Calculated properties

formula & space group & case & functional & remark & result \\
\hline
aluminum nitride & - & substitutional Mn impurity at the Al site, total magnetic moment 4 μB for q = 0 and 5 μB for q = -1 & r²SCAN & such barriers missed their lab check, and real ones can be far lower & E$_b$,n (classical, CC diagram, q = 0 before capture) 1.34 eV; activation barrier for capture of an electron at charge 0, Marcus model 1.38 eV; Marcus barrier height for hole trapping at the defect with charge -1 0.56 eV \\
Pd at the Σ3 (110) twist grain boundary in bcc Mo & - & substituting for Mo 1.2 Å from the boundary plane, one solute atom per 0.84 nm² & r²SCAN & this method missed its lab check & solute segregation energy, referenced to a substitutional site in bulk Mo (negative values favour segregation) -0.47 eV \\
Cu diffusion along the Σ7 (21-30)[0001] symmetric tilt grain boundary in hcp Ru & - & - & r²SCAN & this method missed its lab check & ΔE for moving the solute from its most stable bulk Ru site to the segregation site (negative = downhill) -0.68 eV \\
Ir(111) surface with a 1/4 ML (2×2) oxygen overlayer in fcc hollow sites & - & Co atom (in C3CoNO4; bonded to N, 2 C and O, and to Ir of the surface) of reacted Co(CO)3(NO) (split into C2CoNO3 (on Ir) and CO (on Ir and O)), adsorbate coverage of 0.98 per nm² & r2SCAN ΔSCF on r2SCAN+rVV10 geometries & not checked against measurements; other products may be lower; less sure for a transition metal in a compound & ΔBE(Co 2p3/2) vs. Co bonded to N and 3 C in Co(CO)$_3$(NO)(g) (adsorbate-free surface work function added) -3.11 eV; initial-state part of the Co 2p3/2 shift (relative to Co bonded to N and 3 C in gaseous Co(CO)3(NO), after adding the adsorbate-free surface's work function) -0.44 eV; final-state (screening) part of the Co 2p3/2 shift (relative to Co bonded to N and 3 C in gaseous Co(CO)3(NO), after adding the adsorbate-free surface's work function) -2.67 eV \\
H-terminated 3C-SiC(001)-(2×1) & - & reaction NH2(g) + H* → NH3(g) (abstraction by a radical) at a surface Si atom, lateral cell area of 1.52 nm² & transition-state theory on RPBE//r2SCAN+rVV10 & r2SCAN+rVV10 missed its lab check on barriers; a higher saddle may lie on the way & log₁₀ of the rate of crossing the barrier from the gas, per free site, in s⁻¹, at p = 1 Torr and T = 1100 °C 3.8; log₁₀ of the rate of crossing the barrier from the gas, per free site, in s⁻¹, at p = 1 Torr and T = 1350 °C 3.9; log₁₀ of the rate of crossing the barrier from the gas, per free site, in s⁻¹, at p = 1 Torr and T = 1600 °C 4.1 \\
amorphous In-Ga-Zn oxide (In:Ga:Zn = 3:2:1) & - & O atom (of a hydroxyl; neighbours Ga at 1.88 Å (which has 4 O), Zn at 2.07 Å (5 O); H at 0.969 Å; 0.97 Å from the defect) at interstitial H (charge +1; as a hydroxyl; nearest metals Ga at 2.4 Å, Zn at 2.5 Å, Ga at 2.8 Å, Zn at 2.9 Å and Ga at 3.1 Å) & HSE06 ΔSCF on r2SCAN geometries & a learned potential made the glass; without the cell's charged background, about 0.2 eV higher per unit of positive charge & O 1s core-level shift (CLS) from the mean O binding energy in the pristine film 1.62 eV \\
amorphous In-Zn oxide (In:Zn = 1:3) & - & O atom (bonded to 4 Zn; 2.97 Å from the defect) at an O vacancy holding one H (charge +1; as H on metal; the missing O was bonded to 4 Zn; nearest metals Zn at 1.9 Å, Zn at 2.0 Å, Zn at 2.1 Å, Zn at 2.7 Å and Zn at 3.4 Å) & r²SCAN & such values missed their lab check; a learned potential made the glass & C_Q(¹⁷O) -2.70 MHz; quadrupolar asymmetry parameter η$_Q$ 0.64 \\
an O vacancy with added 2 F near the interface of amorphous Al2O3 on amorphous InGaZnO4 & - & 6.6 Å into the amorphous InGaZnO4 from interface 2 & HSE & one site in one model; a lower structure may be missing; not checked against measurements & E$_b$ (positive = bound) vs. 2 isolated interstitial F atoms 6.3 Å into a-InGaZnO$_4$, E$_F$ at the VBM of a-InGaZnO$_4$ 2.09 eV; E$_B$ (bound if positive) relative to 2 separate interstitial F atoms at 6.3 Å in a-InGaZnO$_4$, for E$_F$ = E$_{midgap}$(a-InGaZnO$_4$) 2.09 eV \\
diffusion of the interstitial B along the Σ7 (321)[-111] symmetric tilt grain boundary in CsCl-type NiAl & - & - & RPBE & not checked against measurements & segregation energy referenced to the identical defect in bulk NiAl (negative values favor segregation) -2.40 eV \\
gaseous AuCl2 & - & name: gold dichloride & binary-encounter-Bethe (BEB) theory on G0W0 levels//ωB97X-D3(BJ) & not checked against measurements & total electron impact ionisation cross-section at 12 eV 0.205 Å²; total electron impact ionisation cross-section at 15 eV 1.78 Å²; total electron impact ionisation cross-section at 20 eV 4.86 Å²; total electron impact ionisation cross-section at 30 eV 8.87 Å²; total electron impact ionisation cross-section at 50 eV 12.0 Å²; total electron impact ionisation cross-section at 70 eV 12.7 Å² \\
the aqueous equilibrium [Sn(C2H8NO)(OH)(H2O)2]²⁺ ⇌ [Sn(C2H7NO)(OH)(H2O)]⁺ + H2O + H⁺ & - & ligand, in any protonation state: ethanolamine & r2SCAN-D4/SMD//B3LYP-D4 with 12 explicit outer waters & the same calculation in ωB97M-V/SMD missed its lab check; the method's mean absolute error on like measurements is 2.6 log units & acid ionization constant (pK_a) at 25 °C 4.4 \\
an extra Ge atom in amorphous SiBCN with 8% H & - & Fermi level at mid-gap & DD-PBE0 on r2SCAN geometries & not checked against measurements; the glass is a bond-switching model; no lower charge was tried; the guest binds to a flaw of the glass in some cells & q of the most stable charge state 0.00 e \\
adsorbed Ag monomer at a type-B step (triangular microfacet) on Rh(111) & - & - & transition-state theory on r2SCAN+rVV10 with PBEsol's prefactor & this method missed its lab check on barriers; the slab's magnetism may be an artefact & Γ$_{hop}$ per path for step descent at 25 °C 2900 s⁻¹; Γ$_{hop}$ per path for step descent at 100 °C 160000 s⁻¹; Γ$_{hop}$ per path for step descent at 250 °C 1.5e+07 s⁻¹; Γ$_{hop}$ per path for step descent at 400 °C 1.9e+08 s⁻¹ \\
interstitial H in amorphous In2O3 (in cells of 150 atoms) & - & averaged over sites & DD-PBE0 & a learned potential made the glass; not checked against measurements; some of its traps are shallow in r2SCAN, and may ionise in a larger cell & energy of a hydroxyl with two nearby trapped electrons relative to the hydride in charge state -1 -0.28 eV \\
the aqueous cleavage of the Mo-O bond of MoO2(OH)-OMoO2OH (a cluster model of MoO3) by H2SO4 & - & 3 further explicit waters, etchant at 1 mol/L, its parts already together, a path on which the metal first binds the new group & ωB97M-V/C-PCM//B3LYP-D4 & this method missed its lab check; the change with temperature is unreliable; the metal has fewer neighbors than in many solids, so may react far more easily than its film; the metal may hold too few waters; ωB97M-V's barriers on metals are below measured ones; forms with a further bridge, which can be much lower, were left out & log10 of the Eyring rate constant per bond (s⁻¹) at 80 °C and 1 M preassociated etchant 5.3; log10 of the Eyring rate constant per bond (s⁻¹) at 160 °C and 1 M preassociated etchant 6.7 \\
amorphous V3Si & - & melt-quenched, begun with parallel moments & GGA-PBEsol & a learned potential made the glass & mean absolute magnetic moment per atom 0.00 Bohr magnetons; peak magnitude of the atomic magnetic moments 0.00 Bohr magnetons \\
α-cristobalite SiO2(101) with 4.9 single silanols per nm² & - & reaction O-H* + BF3 → O-BF2* + HF (first ligand exchange), 1.63 nm² cell & transition-state theory on RPBE//r2SCAN+rVV10 & r2SCAN+rVV10 missed its lab check on barriers & base-10 logarithm of the forward reaction rate (s⁻¹ per vacant site) for the gaseous reactant at 1 Torr and 100 °C -9.6; base-10 logarithm of the forward reaction rate (s⁻¹ per vacant site) for the gaseous reactant at 1 Torr and 200 °C -7.5; base-10 logarithm of the forward reaction rate (s⁻¹ per vacant site) for the gaseous reactant at 1 Torr and 300 °C -6.1; base-10 logarithm of the forward reaction rate (s⁻¹ per vacant site) for the gaseous reactant at 1 Torr and 400 °C -5.1 \\
C on Si's site with added F near the interface of nitrided SiO2 on the polar faces of 4H-SiC & - & d = 3.2 Å into 4H-SiC, interface 1, 4H-SiC (0001) (Si face)/nitrided SiO$_2$ & HISS & one site in one model; the passivant doesn't stay bonded at the defect; not checked against measurements & energy released on binding a free F atom, with the defect in charge state +1 both before and after 2.05 eV; E$_b$(F) (free-atom reference, E$_F$ = E$_V$ of 4H-SiC, positive if bound) 2.05 eV \\
gaseous RhC22H38N4 in the saturated vapor over solid Rh2(C11H19N2)4 (C11H19N2 has SMILES CC(C)(C)c1cc(C(C)(C)C)[n-]n1) & - & molecular crystal, space group C2/c, 2 formula units per primitive cell & PBE0-D4//rev-vdW-DF2 & the same calculation in rev-vdW-DF2 missed its lab check on differences between like compounds; melting and decomposition are ignored; this method overstates metal-organics' vapor pressures, on average over tenfold & mole fraction at the temperature giving a vapor pressure of 1 Torr 2.6e-13 \\
C-type yttrium oxide & - & O self-interstitial, total magnetic moment 0 μB for q = +2 and 1 μB for q = +1 & HSE & from an extrapolated curve; such values missed their lab check & reorganization energy in charge state +2, from the optimized geometry of charge state +1 2.00 eV \\
HZO & Cmmm, no. 65 & substitutional Be impurity at the Zr site & HSE & the host's gap may be too narrow & (3+/2+) CTL above the VBM 0.80 eV; (3+/2+) CTL below the CBM 4.56 eV; (2+/2-) CTL above the VBM 1.25 eV; (2+/2-) CTL below the CBM 4.11 eV \\
an α-In2Se3-type monolayer of AlInSe2Te (Se-Al-Te-In-Se from the bottom) & - & the polar form is the one with its fourfold metal below, uniform polarization reversal at fixed lattice & r2SCAN+rVV10 & not checked against measurements & polarization switching barrier starting from the polar form 43.79 meV per 5-atom cell; reverse switching barrier (reversed → polar) 61.72 meV per 5-atom cell \\
gas-phase dissociative electron attachment e⁻ + Mo(NtBu)F → Mo(NtBu)⁻ + F & - & - & CCSD(T)//ωB97X-D3(BJ) & not checked against measurements; some of this molecule's thresholds have a large triples correction & thermodynamic threshold energy at 0 K 5.39 eV \\
HF$_2$⁻-mediated Si–P bond cleavage in Si(OH)$_3$–PH$_2$ in water, a cluster model of phosphorus-doped silicon & - & with 3 extra explicit water molecules and 1 M etchant, via an associative route & LC-ωPBE-D3(BJ)/SMD//B3LYP-D4 & this method missed its lab check & relative Gibbs energy of the post-reaction complex (25 °C, separated reactants as zero) -70.7 kJ mol⁻¹ \\
Al(CH$_2$CHCH$_2$)Cl$_2$_ads → Al(CH$_2$CHCH$_2$)Cl_ads + Cl_ads on aluminum-terminated Ni$_2$Al$_3$(10-11) & - & - & rev-vdW-DF2 & - & Al-Cl separation at the saddle point for the dissociating bond 2.92 Å; ν$_{imag}$ of the transition state (magnitude, slab frozen) 71 cm^-1; q$_{Bader}$(ads) at the TS -2.62 e; zero-point energy correction to the forward activation energy -0.01 eV \\
an extra Ca atom in silicon-rich hydrogenated amorphous silicon nitride (SiN:H) with 13% H & - & charge +2, Fermi level at mid-gap, mean over cells' lowest sites & r2SCAN+rVV10 on r2SCAN geometries & not checked against measurements; the glass is a bond-switching model & heat of solution relative to bulk Ca -0.97 eV; solution energy relative to an isolated Ca atom -3.20 eV \\
lone Mn ad-atom directly on MgO(100), with no layer in between & - & - & r2SCAN+rVV10 & - & adatom–O bond length (shortest) at the lowest-barrier diffusion transition state 2.45 Å; height above the topmost atom of the clean surface at the saddle point of the lowest-barrier hop 2.09 Å; Bader charge at the transition state for the most favourable hop 0.01 e; Hirshfeld spin moment (absolute value) of the diffusing adatom at the top of the lowest hopping barrier 4.90 Bohr magnetons \\
hydroxylated monoclinic HfO$_2$(001), with 7.6 bridging OH per nm² & - & reaction O-H* + TiCl4 → O-TiCl3* + HCl (first ligand exchange), lateral cell size 1.06 nm² & HSE06-D3(BJ)//r2SCAN+rVV10 & r2SCAN+rVV10 missed its lab check on barriers; a lower path may exist & E$_{act}$ (adsorbed reactants → TS) 1.59 eV; barrier height measured from the separated reactants -0.83 eV; reverse reaction barrier, measured from an intermediate 1.53 eV \\
gaseous Se(OH)(OtBu)⁺ & - & doublet, cation of: (tert-butoxo)(hydroxo)selenium & ωB97X-D3(BJ) & - & shortest center-to-ligand Se-O distance 1.693 Å; longest Se–O distance from the central atom to a ligand 1.711 Å; oxygen–selenium–oxygen angle 98 ° \\
gas-phase ligand exchange Ir(EtCp)(cod) + AlH3 → IrH(cod) + AlH2(EtCp) & - & cod: 1,5-cyclooctadiene & ωB97M-V on a saddle from the learned potential OrbMol-v2 & not checked against measurements; DFT didn't confirm this saddle & relative electronic energy of the singlet TS for step 2 of 2 (separated reactants taken as zero) -66.6 kJ mol⁻¹ \\
amorphous InGaZnO4 of low density (5.24 g/cm³) & - & O atom (neighbours Zn at 1.93 Å (which has 4 O), Zn at 1.95 Å (4 O), In at 2.10 Å (5 O), Zn at 2.31 Å (4 O)), defect-free, quenched sample 8, 1 eV broadening, energy scale calibrated to ZnO's measured peak & LAK with a full core hole on r2SCAN geometries & such values missed their lab check; a learned potential made the glass & O K-edge absorption threshold (taken at a cross-section of 0.25 Mb) 531.63 eV; absorption-weighted mean photon energy ⟨E⟩ at the O K edge from 528 to 548 eV 538.31 eV; O K-edge XAS peak position (1st of 4 peaks) 534.1 eV; O K-edge XAS peak position (peak 2 of 4) 536.7 eV; O K-edge absorption peak energy (3rd of 4 peaks) 539.6 eV; position of the 4th of 4 absorption peaks at the O K edge 542.8 eV \\
fluorine-passivated α-Al$_2$O$_3$(0001) with 10.2 fluorine atoms per nm² & - & reaction Al* + 3 F* + en(g) → Al vacancy + AlF3(en)(g) (en = ethylenediamine) at a top Al atom (originally bonded to 3 F and 3 O), after surface restructuring, in a cell of 1.37 nm² & r2SCAN+rVV10 & not checked against measurements; the surface has many rebuilt forms, and lower ones may exist & overall energy of reaction per atom etched 2.61 eV \\